Formula; Space group; Method; Remark; E_mix (ref. SrCaCu₂P₂ and SrMgCu₂P₂, both P3̄m1) [meV atom⁻¹]
Sr₂CaMgCu₄P₄; C2/m, No. 12; LDA; doubtful: it includes the strain energy of another functional's geometry; 16.01